crystal, space group, system, functional, remark, result
NbWMo2Te8, P-6m2, "Te-site Bi (BiTe) (site 1 of 4), 1 in 32", HSEsol, "doubtful: the cells may differ in a second way, such as a distortion that only some of them made, so their differences needn't come from the stated change", density of states within about 0.4 eV of the Fermi level 0.300 states/eV per atom
Hf4NbC5, R-3m, "C-site B (BC) (site 3 of 3), 1 in 20", DFT-HSE06, -, density of states within about 0.4 eV of the Fermi level 0.158 states/eV per atom
ScCu5Ga7, C2, -, vdW-DF2, -, density of states within about 0.4 eV of the Fermi level 0.285 states/eV per atom
Mo3SnS6Se2, P3m1, -, DFT (LDA), -, density of states within about 0.4 eV of the Fermi level 0.088 states/eV per atom
Pd7CuAs2, I4/mmm, "As-site Si (SiAs), 1 in 6", AM05, -, density of states within about 0.4 eV of the Fermi level 0.473 states/eV per atom
Cu6BiO8, Fm-3m, -, r²SCAN-L, -, density of states within about 0.4 eV of the Fermi level 0.576 states/eV per atom
PtAu2, I4/mmm, "neutral native Au interstitial (Au_{i}), 27-atom cell", r²SCAN-L, doubtful, density of states within about 0.4 eV of the Fermi level 0.549 states/eV per atom
Pt4Ni4Ge5Si3, Cm, "neutral Ge vacancy defect (VGe) (site 3 of 4), 32-atom cell", r²SCAN+rVV10, -, density of states within about 0.4 eV of the Fermi level 0.316 states/eV per atom
Y7Sc7Te2Se12, P1, close pair, optB88-vdW, -, density of states within about 0.4 eV of the Fermi level 0.591 states/eV per atom
YPd4Zn8, C2/m, "neutral Zn vacancy defect (VZn) (12-fold site), 26-atom cell", DFT-HSE06, -, density of states within about 0.4 eV of the Fermi level 0.377 states/eV per atom
MgYPd4Pb2, C2/m, -, BEEF-vdW, -, density of states within about 0.4 eV of the Fermi level 0.432 states/eV per atom
La2Pd5Ge2, P4/mmm, -, r²SCAN+SOC, -, density of states within about 0.4 eV of the Fermi level 0.453 states/eV per atom
In6GaTe6Se, Cm, "neutral Ga-on-Te antisite (site 1 of 6), 42-atom cell", DFT (LDA), -, density of states within about 0.4 eV of the Fermi level 0.352 states/eV per atom
CoPd7Pt, Imm2, -, DFT-PBEsol, -, density of states within about 0.4 eV of the Fermi level 1.374 states/eV per atom; spin polarisation near the Fermi level -35.71 %; largest spin moment on one atom 2.166 μB
MgPd2Cu, P4/mmm, -, WC, -, density of states within about 0.4 eV of the Fermi level 0.275 states/eV per atom
La8Al2Sb2Se3S, C2/m, -, vdW-DF2, -, density of states within about 0.4 eV of the Fermi level 0.630 states/eV per atom